Simulation summary

formula, symmetry, case, functional, remark, result
amorphous indium gallium zinc oxide with an atomic ratio of In:Ga:Zn = 2:3:1, -, "O atom (bonded to 2 In and 1 Ga; 3.30 Å from the defect) at an O vacancy (charge 0; the missing O was bonded to 1 In and 3 Ga; nearest metals In at 1.8 Å, Ga at 2.0 Å, Ga at 2.3 Å, Ga at 2.3 Å and Zn at 3.5 Å)", LAK on r²SCAN geometries, such values missed their lab check; a learned potential made the glass, electric quadrupole coupling constant C_Q of the O-17 nucleus 4.92 MHz
"Ge(110), with one H on each top Ge atom", -, -, HSE06//r²SCAN+rVV10, "a thin slab's edges, which may be those of its other face", energy of the top of the valence band relative to the vacuum level -4.58 eV; conduction band minimum relative to the vacuum level -3.20 eV
otherwise H-covered 4H-SiC(11-20), -, "reaction H(g) + Cl* → HCl(g) (abstraction by a radical) at a surface Si atom, a neighbouring C bears H, 1.07 nm² cell", RPBE//r²SCAN+rVV10, r2SCAN+rVV10 missed its lab check on barriers, activation barrier from the adsorbed state 0.25 eV; transition-state energy relative to the separated reactants 0.33 eV; backward barrier from the adsorbed products 0.55 eV; effective energy barrier including the desorption step (largest climb from any state to any later state) 0.33 eV
Ru(10-11) slab with adsorbed atomic H, -, -, rev-vdW-DF2, -, "shortest H-Ru distance (adsorbate H, surface Ru) 1.86 Å"
"slab model of the orthorhombic Pca21 Hf0.5Zr0.5O2 (111) surface (free-standing, 5 cation layers)", -, "P ∥ c, alternating Hf/Zr planes, 1 H2O(ads) per face and 1 H⁺ moved (P+ face → P− face) per 45 Å²", r²SCAN on r²SCAN+rVV10 geometries, not checked against measurements, "surface energy per unit area (mean of both faces, relative to the crystal and free H2O at 0 K) 0.78 J/m^2; ΔE vs. bulk m-phase (P21/c) and free H2O at 0 K 274.7 meV per cation; parent-crystal ΔE vs. bulk monoclinic (P21/c) 54.6 meV per cation; reaction energy ΔE_rxn for H2O uptake (per cell, bare-film reference, negative if downhill) -3.608 eV"
amorphous InGaZnO4 of low density (5.24 g/cm³), -, "In atom (neighbours O at 2.06, 2.16, 2.18, 2.19, 2.24 and 2.28 Å; nearest metal Zn at 3.01 Å; 4.04 Å from the defect) at an O vacancy (charge +1; the missing O was bonded to 1 Ga and 2 Zn; nearest metals Ga at 1.5 Å, Zn at 1.8 Å, Zn at 2.1 Å, Zn at 3.4 Å and Ga at 3.6 Å)", r²SCAN, not checked against measurements; a learned potential made the glass; this method's Ga and In couplings were 30 to 70% too small in two measured radicals; the isotropic part lacks core polarization; this form is never the stable one in HSE06, ¹¹⁵In Fermi contact hyperfine coupling 85.5 MHz; principal value of A(¹¹⁵In) with the smallest magnitude 81.8 MHz; intermediate-magnitude principal value of the ¹¹⁵In hyperfine tensor 82.4 MHz; A_max(¹¹⁵In) (hyperfine principal value of largest magnitude) 92.3 MHz
amorphous Si3N4 with 4.3 NH2 and 4.3 NH per nm², -, "surface N atom (bonded to 3 Si; 3.6 Å below the adsorbate-free surface's top heavy atom) beside reacted MeSO3H (split into CH3O3S (on Si) and H (on N)), coverage 0.86 per nm²", r²SCAN ΔSCF on r²SCAN+rVV10 geometries, "its lab check passed, but had no case like this; one small patch, and a learned potential made the glass; the surface is metastable, as it has a lower form; other products may be lower", "nitrogen 1s ionisation energy referred to the adsorbate-free surface's vacuum level after calibration against a single measured line 401.18 eV; XPS chemical shift of N 1s from the substrate component 0.16 eV; N 1s core-level shift excluding final-state screening, relative to the same line of the substrate 0.37 eV; screening component of the substrate-referenced nitrogen 1s binding-energy shift -0.21 eV"
diamond cubic Si, Fd-3m, "Ge on Si's site next to N on Si's site, charge 0, spin 1/2, about C3v symmetry, nucleus: Si with 3 Si at 2.34 to 2.35 Å and 1 Ge at 2.37 Å, 2.37 Å from the atom with the most spin, mean of 3 alike", PBEsol on HSE06 geometries, sensitive to the k-mesh, ∫(ρ↑ − ρ↓) dV over the atom's Voronoi cell 0.034 electrons
bare Ir(111), -, "Cl atom (in Cl3OW; bonded to W, and to Ir of the surface; Cl-W 2.48 Å, Cl-surface Ir 2.43 Å) of reacted WOCl4 (split into Cl3OW (on Ir) and Cl (on Ir)), coverage 0.98 per nm²", PBEsol ΔSCF on r²SCAN+rVV10 geometries, "its lab check passed, but had no case like this; other products may be lower", Cl 2p3/2 core-level binding energy relative to EF (calibrated against one experimental peak) 198.54 eV
"slab model of the orthorhombic Pca21 ZrO2 (111) surface (free-standing, 5 cation layers)", -, "[001] polar axis, 1×2 in-plane cell, 1 F⁻ per 92 Å² cell added to the positive side, each paired with one F replacing O on the negative side", r²SCAN+rVV10, not checked against measurements, average bond length d_avg of F coordinated to 2 metal atoms at the surface with negative polarization charge 2.19 Å; mean QTAIM charge of F coordinated by 2 cations at the negative-polarization surface -0.79 e; average bond length d_avg of O coordinated to 2 metal atoms at the surface with negative polarization charge 2.00 Å; mean QTAIM charge of O coordinated by 2 cations at the negative-polarization surface -1.26 e; average bond length d_avg of O coordinated to 3 metal atoms at the surface with negative polarization charge 2.15 Å; mean QTAIM charge of O coordinated by 3 cations at the negative-polarization surface -1.34 e
amorphous indium gallium zinc oxide with an atomic ratio of In:Ga:Zn = 1:4:1, -, "O atom (bonded to 3 Ga; 2.61 Å from the defect) at interstitial H (charge -1; as H on metal; nearest metals Ga at 1.6 Å, Ga at 1.7 Å, Ga at 2.9 Å, Ga at 3.1 Å and Ga at 3.2 Å)", LAK on r²SCAN geometries, such values missed their lab check; a learned potential made the glass; usually not the lowest form at this charge, electric quadrupole coupling constant C_Q of the O-17 nucleus 4.70 MHz
substitutional W on the Ti site at the 180° domain wall lying in the (100) plane of tetragonal BaTiO3, -, "epitaxially strained to SrTiO3 (a and b fixed), charge state q = +2, defect at fractional coordinates (0.5, 0.5, 0.5) of the non-polar parent cell, one defect per 65 Å² of wall", LDA on r²SCAN+rVV10 geometries, "not checked against measurements; uncorrected for its images' field, which can attract the wall", defect–domain-wall binding energy (positive = attractive) 0.002 eV; absolute energy difference between the two domains 0.000 eV